Calculated properties

- GeSb2Te4 in I-4m2, No. 119, pressurized to 4 GPa: PET-OMat-S (machine-learned potential) volume 29.8 Å³ per atom